1. Ti2PdNiSi4 in Pm: MS2 calculated band-gap energy 0.0 eV